Simulation summary

bare Ir(111) slab, C atom (in CO; bonded to O, and to Ir of the surface) of the adsorbed product of the step Ni(CO)4 → Ni(CO)3* + CO*, adsorption density 0.98 nm⁻² by r²SCAN+rVV10 (remark: the product may have lower forms) => internuclear distance of the carbon-oxygen bond 1.15 Å, C–Ir bond length to the surface 1.84 Å, z − z(top heavy atom of the adsorbate-free surface) 2.0 Å
hexagonal GaN (P63mc) with F substituting for 6.25% of the N atoms (2.7×10²¹ cm⁻³), periodic array of neutral dopants, undoped r2SCAN lattice, site symmetry m, no SOC by DFT-r2SCAN (remark: not checked against measurements; another form is close in energy, and other methods may prefer it; one dopant per cell can't show mixed charge states) => number of free carriers each dopant contributes to the host bands 0.00
amorphous In-Ga-Zn-O (In:Ga:Zn = 1:3:2), Ga atom (bonded to 5 O; 3.95 Å from the defect) at interstitial H (charge -1; as a hydroxyl; nearest metals Ga at 2.4 Å, Zn at 2.5 Å, In at 2.6 Å, Zn at 2.8 Å and Zn at 2.8 Å) by LAK on r²SCAN geometries (remark: such values missed their lab check; a learned potential made the glass; metals trap two of the electrons, and in HSE06 such forms are almost never as stable as charge +1) => C_Q(⁷¹Ga) -15.5 MHz
gas-phase ligand-exchange intermediate (reactants HfI4 + TiCl4, products HfClI3 + TiCl3I), in the singlet state, with the new bonds and those yet to be cleaved by ωB97M-V//ωB97X-D3(BJ) (remark: not checked against measurements) => relative enthalpy at 298 K (vs. separated reactants) -1.4 kJ/mol
gaseous AlMeBr, name: bromo(methyl)aluminium by G0W0@ωB97X-D3(BJ)//ωB97X-D3(BJ) (remark: not checked against measurements) => binding energy of occupied level 7, counted from the highest, with levels of like energy grouped 13.9 eV, binding energy of occupied level 8, counted from the highest, with levels of like energy grouped 14.4 eV, binding energy of occupied level 9, counted from the highest, with levels of like energy grouped 22.4 eV, binding energy of occupied level 10, counted from the highest, with levels of like energy grouped 23.7 eV
ZB ZnS(110) at a coverage of 1 H2S per top-layer Zn (2/3 as H2S*, 1/3 as SH* + H*), band of the rock of SH2 bonded to Zn (mixed with the wag of SH2 bonded to Zn; the higher in wavenumber of 2 such; one mode per cell) at the reacting site after the step S-H* + MoO2Cl2 → S-MoO2Cl* + HCl, slab model with a cell area of 1.2 nm² by rev-vdW-DF2 (remark: the product may have lower forms) => vibrational frequency in the harmonic approximation 630 cm-1
(OH + H)/AlN(10-10) at full coverage (one OH atop each surface Al, one H atop each surface N), band of the Al-O stretch of O bonded to Al and Hf (mixed with the Hf-O stretch of O bonded to Al and Hf; one mode per cell) at the reacting site after the step O-H* + HfCl4 → O-HfCl3* + HCl, slab model with a cell area of 0.9 nm² by DFT-PBEsol (remark: the product may have lower forms) => average length of the bonds undergoing the stretching vibration 1.741 Å
wurtzite CdSe (P6₃mc) in which I replaces 6.25% of the Se atoms, a dopant density of 1.1×10²¹ cm⁻³, ordered neutral dopants, r2SCAN+rVV10 lattice parameters of the pristine host, spin-orbit coupling neglected by TASK on r²SCAN geometries (remark: the same calculation in HSE06 missed its lab check) => electron optical mass parallel to c for the rigid-band host at equal carrier concentration 0.441 m_0, rigid-band optical mass m*_opt perpendicular to c of the undoped crystal at matched electron density 0.492 m_0
hydroxylated m-HfO2(-111) (2.3 terminal OH nm⁻², 2.3 bridging OH nm⁻²), reaction O-H* + ZrCl4 → O-ZrCl3* + HCl (first ligand exchange), 1.31 nm² simulation cell by RPBE//r²SCAN+rVV10 (remark: not checked against measurements; other bonds change too) => adsorption energy of the reactant before it reacts (negative values mean binding) -0.48 eV
AlAs (space group F-43m), recoiling As atom, bonded to 4 Al, 144-atom cell at 0 K, kicked along [-0.2 -1 -0.57], 29° from pointing at a bonded neighbour, on a line that passes 1.2 Å from the Al atom 2.1 Å ahead, one trajectory after a recoil of 29.7 eV by r²SCAN molecular dynamics => displacement of the primary knock-on atom from its lattice site at 6.49 fs 0.56 Å, displacement of the primary knock-on atom from its lattice site at 7.82 fs 0.67 Å, displacement of the primary knock-on atom from its lattice site at 12.03 fs 1.00 Å, displacement of the primary knock-on atom from its lattice site at 18.39 fs 1.44 Å, displacement of the primary knock-on atom from its lattice site at 27.73 fs 2.01 Å, displacement of the primary knock-on atom from its lattice site at 40.52 fs 2.69 Å
Pca2₁ HfO2 with Ba on 3.12% and W on 3.12% of the cation sites, 0 GPa, one Hf30BaWO64 quasirandom supercell, spatially uniform +P to −P switching, cross-plane oxygen motion through Pbcm by DFT (LDA) (remark: the same calculation in r2SCAN+rVV10 missed its lab check; real films switch at far lower fields) => E_c (intrinsic, max. path slope, forward) 17.6 MV/cm, theoretical intrinsic coercivity from the steepest slope of the polarization-reversal path, backward 20.9 MV/cm
zinc blende SiGe, Ni_Si, an ordered alloy, charge -1, spin 1/2, about Cs symmetry, nucleus: Ge with 1 Ni at 2.29 Å and 3 Si at 2.35 to 2.43 Å, 2.29 Å from the atom with the most spin by DD-PBE0 on HSE06 geometries (remark: not the lowest state that a search found; not HSE06's ground state; the isotropic part lacks core polarization) => ⁷³Ge Fermi contact hyperfine interaction 7.99 MHz, ⁷³Ge dipolar hyperfine constant T (A∥ = a_iso + 2T) 1.15 MHz
4H-SiC (space group P63mc), Pd on Si's site, 4H polytype, hexagonal (h) Si site, charge +2, no free-carrier scattering, 1e20 defects/cm³ by PBEsol (partly with r²SCAN force constants) + T-matrix and Boltzmann transport (remark: the same calculation in r2SCAN missed its lab check on dopants that give free carriers; the defect's scattering is probably a little low; from a small supercell, whose images affect the defect strongly) => phonon thermal conductivity normal to the c-axis at 300 K 158 W/(m·K), c-axis lattice thermal conductivity κ_L at 300 K 141 W/(m·K)
cubic yttrium sesquioxide (space group Ia-3), Zr_Y-Ge_Y associate, charge +1, spin 1/2, on the Y site with 6 O at a mean 2.28 Å and the Y site with 6 O at a mean 2.28 Å, about C1 symmetry, nucleus: O with 1 Ge at 1.85 Å and 3 Y at 2.34 to 2.52 Å, 1.85 Å from the atom with the most spin by r²SCAN on HSE06 geometries (remark: this charge is never the stable one; in a test radical the isotropic part was over 25% off the all-electron value) => isotropic part of the ¹⁷O hyperfine tensor -50.6 MHz, electron–nuclear dipolar coupling constant T for ¹⁷O (A∥ = A_iso + 2T) -13.0 MHz
amorphous In-Ga-Zn-O (In:Ga:Zn = 1:1:2), In atom (bonded to 6 O; 2.74 Å from the defect) at an O vacancy holding two H (charge +2; as one H on metal and a hydroxyl; the missing O was bonded to 1 Ga and 2 Zn; nearest metals Ga at 1.9 Å, Zn at 2.0 Å, Zn at 2.5 Å, Ga at 3.3 Å and Zn at 3.4 Å) by LAK on r²SCAN geometries (remark: such values missed their lab check, which had only other elements; a learned potential made the glass) => ¹¹⁵In NMR quadrupolar coupling parameter C_Q 209 MHz
interstitial F in amorphous InGaZnO4, mean over sites by r²SCAN + transition-state theory (remark: a learned potential made the glass; not checked against measurements; a lower hop is often missed; one hop doesn't show how mobile it is) => log10 k_hop for F relocating by its lowest-barrier hop, k in s⁻¹, q = -1, 100 °C -1.3, log10 k_hop for F relocating by its lowest-barrier hop, k in s⁻¹, q = -1, 250 °C 2.7, log10 k_hop for F relocating by its lowest-barrier hop, k in s⁻¹, q = -1, 400 °C 5.0
hydroxylated α-Al2O3(0001), with 15.3 bridging OH per nm², C atom (bonded to 3 H and O; one of 4 alike) of intact adsorbed Ti(OMe)4, coverage 0.73 per nm² by PBEsol ΔSCF on r²SCAN+rVV10 geometries (remark: its lab check passed, but had no case like this) => C 1s binding energy (referenced to the vacuum level of the adsorbate-free surface, calibrated to one measured line) 290.97 eV
α-cristobalite SiO2(101) with 4.9 single silanols per nm², band of the rock of CH3 bonded to Si (mixed with the antisymmetric Si-C stretch of CH3 bonded to Si; the 2nd highest in wavenumber of 3 such; 2 modes per cell) at the reacting site before the step O-SiMe3* + SiH2Cl2 → O-SiH2Cl* + SiMe3Cl (earlier: SiMe3(NMe2) binds at O-H and loses NMe2 as HNMe2), 1.6 nm² cell by r²SCAN+rVV10 (remark: such values missed their lab check in r2SCAN+rVV10) => minimum harmonic wavenumber among the band's modes 758 cm-1, maximum harmonic wavenumber among the band's modes 767 cm-1
pristine TiN(100), ordered monolayer of the sulfonic acid C8H18O3S (R-SO3H → RSO3* + ½ H2, R = octyl), packing density 4.48 molecules/nm², 2 per supercell by optB88-vdW on rev-vdW-DF2 geometries (remark: this kind of calculation missed its lab check; such changes were mostly too negative; noisy by about 0.05 eV) => ΔΦ 0.78 eV
otherwise hydrogen-covered germanium (001)-(2×1) surface, reaction Ge2H6(g) → GeH3* + GeH3* (dissociative adsorption; GeH3 goes to the Ge atom and GeH3 to the Sn atom) at neighbouring atoms of two dimers in one row (bare Ge and bare Sn), 2.56 nm² simulation cell by r²SCAN+rVV10 => d(Ge–Ge) at the TS (bond formed) 2.76 Å, d(Ge–Sn) at the TS (bond formed) 3.09 Å, d(Ge–Ge) at the TS (bond cleaved) 2.62 Å, lower bound on the magnitude of the imaginary frequency at the transition state 127 cm-1
reaction MoCp(CO)2(NO)* + O* → Mo(CO)2(NO)* + cyclo[CH(O)CHCHCHCH]* on Mo(110) precovered with 11.4 O per nm², periodic surface cell of 1.75 square nanometres by harmonic transition-state theory on rev-vdW-DF2 (remark: this method missed its lab check on clean surfaces' barriers; the layer rearranges into a higher form than its reference, and a lower one may exist; the layer rearranges into a lower form than its reference; the layer has a lower arrangement that the search missed; the path's real top is probably higher; only an estimate, as no saddle converged; may be too fast, as any rise to the separated fragments isn't counted) => 200 °C forward rate constant per site at unit coverages, log10(k/s⁻¹) -30.5, 300 °C forward rate constant per site at unit coverages, log10(k/s⁻¹) -22.7, 400 °C forward rate constant per site at unit coverages, log10(k/s⁻¹) -17.2
Si dangling bond with three O back-bonds near the nitrided SiO2/Si0.75Ge0.25(110) interface, with the Si0.75Ge0.25 strained to Si, 6.1 Å into the amorphous SiO2 from interface 1, total charge 0, reaction: Si• + HF → Si-F + H by r²SCAN+rVV10 (remark: one path at one site in one model; not checked against measurements) => total-energy change from separated reactants to separated products -1.10 eV
(NH2 + H)/GaN(10-10) at full coverage (one NH2 atop each surface Ga, one H atop each surface N), band of the rock of NH2 bonded to Ga (4 modes per cell) at the reacting site before the step N-H* + HfCl4 → N-HfCl3* + HCl, slab model with a cell area of 1.0 nm² by rev-vdW-DF2 (remark: not checked against measurements) => infrared intensity I_⊥ (per cell, field perpendicular to the surface plane) 1.0 km/mol
non-crystalline TiO2, reaction Ti-O + CH3OH → Ti-OCH3 + H-O of one molecule with one Ti-O bond, scission of a representative 1.96 Å bond, with 6 O around the attacked titanium and 3 Ti around the leaving oxygen, whose other bonds lie 99° and 102° from it by r²SCAN on r²SCAN+rVV10 geometries (remark: barely checked against measurements; a learned potential made the glass; other bonds change too; probably about 0.2 eV too low, to judge by coupled cluster on molecules; the search is unsure in glasses with a metal; includes the molecule's move from another atom, where it may react more easily; the attacked bond doesn't fully break) => activation barrier ΔE‡ referenced to the molecule's most stable precursor state at the bond 3.72 eV